Simulation summary

Crystal	Case	Method	O-Ge distance at the transition state (a bond that the reaction forms) [Å]	Ge-Ge distance at the transition state (a bond that the reaction breaks) [Å]	Lower bound on the transition state's imaginary frequency [cm-1]
H/Ge(100)-(2×1) at one H per dimer atom	reaction MoO2Cl2 → MoO2Cl2* (in which the surface's Ge-Ge bond parts), cell footprint 1.28 nm²	r2SCAN+rVV10	1.97	3.15	125